When the (100) face of tetragonal Ba2SnBi2 [#127] (8.4 Å thick layer) is calculated with DFT (LDA) (remark: doubtful: it includes the strain energy of another functional's geometry), the E_surf is 0.57 J m⁻².